When C11H4O3S2 (P2_1) is calculated with r2SCAN+rVV10, the C 2p orbital occupancy per atom is 2.5, the band center ε_2p − E_VBM of occupied C states is -5.46 eV, the H 1s orbital occupancy per atom is 0.7, the band center ε_1s − E_VBM of occupied H states is -6.43 eV, the O 2p orbital occupancy per atom is 4.6 and the band center ε_2p − E_VBM of occupied O states is -3.89 eV. When Al6MgSc5 (Immm) is calculated with r²SCAN, the ratio of absorption cross-section to particle volume for a small sphere suspended in water at wavelengths of 400 to 700 nm is 13 μm²/μm³ and the ratio of absorption cross-section to particle volume for a small sphere suspended in water at wavelengths of 700 to 1350 nm is 3.7 μm²/μm³. When Hf6N (P-31m) is calculated with r²SCAN, the ρλ along the worst axis is 30.4 ×10⁻¹⁶ Ω m². We ran r2SCAN+rVV10 on C18H32Cl2N2O4 (P-1) and found that its shortest H–N distance is 1.05 angstrom, its shortest C–H distance is 1.09 angstrom, its shortest C–O distance is 1.24 angstrom, its shortest C–C distance is 1.40 angstrom and its shortest C–Cl distance is 1.74 angstrom. We ran r²SCAN on Sn4Pd15Ti (P4/mmm) and found that its interband contribution to ε2 at 3 eV is 14 and its interband contribution to ε2 at 5 eV is 5.7. When GaScZn3BaO7 (P6_3mc) is calculated with r2SCAN shifted to the HSE06 gap, the RI (long-wavelength limit) is 1.90, the optical dielectric constant is 3.62, the index of refraction n for 589 nm light is 1.94, the zero-frequency electronic birefringence Δn(0) is 0.002, the birefringence (λ = 589 nm) is 0.002 and the Abbe number is 34. We ran r²SCAN on In3Sr9N2 (P-3m1) and found that its D(EF) is 0.12 per eV per atom. When AgMg11Ca (C2/m) is calculated with r²SCAN (remark: metallic, and in good metals electrons carry most of the heat), the Pugh's ratio B/G is 1.63, the longitudinal speed of sound is 5.65 km s⁻¹, the vt is 3.28 km s⁻¹, the mean sound velocity vm is 3.64 km s⁻¹, the TD is 380 K and the glass limit of κ_lat is 0.83 W m-1 K-1. We ran HSE on Mn3CrS6 (R-3) and found that its calculated Eg is 0.00 eV. We ran r²SCAN on K3Ca2PdO6 (C2/m) and found that its magnetic moment per atom is 0.08 μB/atom. We ran r²SCAN on V3Co5 (Cmmm) and found that its elastic stiffness constant C11 is 303 GPa, its elastic stiffness constant C12 is 195 GPa, its elastic stiffness constant C13 is 175 GPa, its elastic stiffness constant C22 is 346 GPa, its elastic stiffness constant C23 is 109 GPa and its elastic stiffness constant C33 is 307 GPa. When Zr4PN2S (P-6m2) is calculated with r²SCAN, the average Zr Bader charge is 1.76 e, the average P Bader charge is -1.61 e, the average N Bader charge is -1.98 e and the average S Bader charge is -1.46 e. We ran r2SCAN+rVV10 on C24H26N2O2Si2 (P-1) and found that its Vzz(N) is -8.04 ×10²¹ V/m², its EFG asymmetry parameter η at the N site is 0.05, its size of the N NMR quadrupolar coupling CQ is 3.97 MHz, its frequency of the uppermost N NQR line is 3.02 MHz, its Vzz(Si) is 4.43 ×10²¹ V/m² and its EFG asymmetry parameter η at the Si site is 0.06. We ran r²SCAN on Pd2YCa (P4/mmm) and found that its ratio of absorption cross-section to particle volume for a small sphere suspended in water at wavelengths of 400 to 700 nm is 36 μm²/μm³ and its ratio of absorption cross-section to particle volume for a small sphere suspended in water at wavelengths of 700 to 1350 nm is 5.4 μm²/μm³. When Al4CuRh3La2 (P-4m2) is calculated with r²SCAN, the reflectance trough wavelength is 580 nm and the reflectivity at the dip is 51 %. We ran HSE on AmUSr2O6 (P2_1/c) and found that its calculated minimum direct energy gap is 2.89 eV. When Co2CuPbF8 (Cmmm) is calculated with r2SCAN+U, the ΔEf is -2.21 eV atom⁻¹. We ran r²SCAN on GaMg3Ba4 (P4/mmm) and found that its Vzz(Ga) is -2.04 ×10²¹ V/m², its EFG asymmetry parameter η at the Ga site is 0.00, its size of the Ga NMR quadrupolar coupling CQ is 8.42 MHz and its frequency of the uppermost Ga NQR line is 4.21 MHz. When Tl2Zn(SO4)2·6H2O (P2_1/c) is calculated with r²SCAN, the E above hull is 0.0 meV/atom, the crystal binding energy relative to isolated atoms is 3.80 eV atom⁻¹, the ρ_calc is 3.81 g/cm3 and the formation energy E_f calculated with spin–orbit coupling (SOC) is -1.227 eV atom⁻¹. When Np2KCs2S7 (I4/mmm) is calculated with r2SCAN+rVV10, the Np spin moment magnitude (with SOC) is 1.81 Bohr magnetons. We ran r2SCAN+rVV10 on Bi2In2Au2Pt (C2/m) and found that its D(EF) is 0.31 per eV per atom. When CaAg2Rb3Cl9 (P-3m1) is calculated with r2SCAN+rVV10, the Drude plasma frequency is 0.94 eV, the root-mean-square Fermi velocity is 1.85 ×10⁵ m/s, the interconnect figure of merit ρλ is 113 ×10⁻¹⁶ Ω m², the minimum plasma frequency is 0.60 eV, the highest plasma frequency ωp in any direction is 1.08 eV and the ρλ along the most favorable axis is 91.7 ×10⁻¹⁶ Ω m². We ran r2SCAN+rVV10 on C12H12BrPS (P-1) and found that its valence-band hole effective mass at an angle of 11° to a is 5.1 m_e, its hole mass along an axis tilted 6° from [01−1] is 8.8 m_e and its mh* (27° from b*) is 17 m_e. We ran r2SCAN+U on CdCuRb2F6 (Cmmm) and found that its E above hull is 14 meV/atom and its ρ_calc is 4.97 g/cm3. We ran r²SCAN on InCdLi6 (Amm2) and found that its ρλ along the worst axis is 23.6 ×10⁻¹⁶ Ω m². We ran r²SCAN on NiCoLa4 (P2_1/m) and found that its real dielectric function ε1(633 nm) is -4.4 and its dielectric loss factor ε″ at 633 nm wavelength is 22. We ran r²SCAN on Au2Ho5Sb (I4/mcm) and found that its ΔEf is -0.89 eV atom⁻¹. We ran r²SCAN on Ni5YAs2 (Immm) and found that its ρλ along the worst axis is 16.2 ×10⁻¹⁶ Ω m² and its current spin polarization is 46 %. We ran r2SCAN+U on CoMgO3 (Pnma) and found that its ΔEf is -1.69 eV atom⁻¹. We ran r2SCAN+rVV10 on SmB7O16H8 (P-1) and found that its effective mass of electrons is 4.90 m_e. When In4ZnAu3Sr2 (P-4m2) is calculated with r²SCAN, the V/N is 24.7 A^3/atom. We ran r²SCAN on NiCu4Zn3 (C2/m) and found that its V/N is 12.0 A^3/atom.